Simulation summary

formula, space group, case, theory, remark, substitution energy [eV]
GaTi₃, Pm-3n, "germanium substitutional on gallium, 1-in-8 replacement", r2SCAN, -, -0.36
Ti₃C₂Si, P6₃/mmc, "niobium substitutional on silicon, 1-in-8 replacement", SG4, doubtful: it includes the strain energy of another functional's geometry, 2.43
Sr₂TeI₂, P-3m1, "chlorine substitutional on tellurium, 1-in-7 replacement", PET-OMat-S+D3(BJ) (machine-learned potential), -, -0.56
Al₄Ni₅Sc, P4/mmm, "silver substitutional on nickel (14-fold site), 1-in-20 replacement", SevenNet-0 (machine-learned potential), -, 1.45
MoSi2-type PdTi₂, -, "lutetium substitutional on titanium, 1-in-18 replacement", SevenNet-0 (machine-learned potential), -, 0.48
Cu₆Pt, R-3m, "gold substitutional on platinum, 1-in-4 replacement", r2SCAN, -, 0.54
Nb₃Ta₃Hf₂C₈, C2/m, "zirconium substitutional on hafnium, 1-in-4 replacement", HSE06, -, 0.07
9R-barium ruthenium trioxide, R-3m, "lanthanum substitutional on barium (site 2 of 2), 1-in-6 replacement", PBEsol, -, -1.00